First-principles data

DFT-PBEsol predicts that MgMnF6 (space group P312) has a maximum atom-resolved spin moment of 2.679 μ_B, a MAE (positive for easy axis) of -0.009 meV per atom, a Ku of -0.130 MJ/m³ and an orbital contribution to the magnetic moment of the most magnetic element of -0.024 μ_B. LAK predicts that Ag2CuIn2 (space group C2/m) has a N(E) within ~0.2 eV of EF of 0.257 states/eV per atom. TASK predicts that CHP5O3 (space group Cc) has an electron effective mass m* of 0.80 m_0. HSEsol predicts that C2Cl2FNS (space group P2_12_12_1) ((001)-plane biaxial strain: +3.6%, cell clamped out of plane) has an electron effective mass m* of 2.98 m_0. SevenNet-l3i5 (machine-learned potential) predicts that FePt3Ni8 (space group P2/m) (-3% biaxial strain parallel to (100)) has a volume of 12 Å3/atom. DFT-PBEsol predicts that Mo7Co (space group Im-3m) has a volume of 15 Å3/atom. DFT-PBEsol predicts that LiTaPtZn (space group F-43m) has an elastic stiffness constant C44 of 131.8 GPa, a Hill-averaged Poisson ratio of 0.303, a longitudinal sound velocity vl (polycrystalline) of 4.627 km/s, an isotropic aggregate VS of 2.461 km/s and a ΘD (elastic) of 337.8 K. PBEsol+DMFT gives CuIrBr6 (space group C2/m) (lattice fixed to that of CuIrCl6) a max. long-lived d moment (PM state) of 0.003 μ_B, a maximum short-time (τ = 0) d-shell moment of 0.172 μ_B and a quasiparticle mass renormalization of 1.000. mBEEF gives Zr2TiS2Se4 (space group P3m1) (remark: doubtful: it includes the strain energy of another functional's geometry) a formation energy from the elements of -1.4 eV atom⁻¹. DFT-HSE06 predicts that ordered GeSe0.5Te0.5 (space group Cm) (-1.5% biaxial strain parallel to (001)) has a calculated band gap of 0.7 eV. DFT-PBEsol gives Ag6BiPS6 (space group R3) a harmonic mean of the directional hole effective masses of 0.712 m_0. DFT-HSE06 predicts that CdHg3Zn4Se8 (space group P3m1) has a calculated minimum direct band gap of 0.728 eV.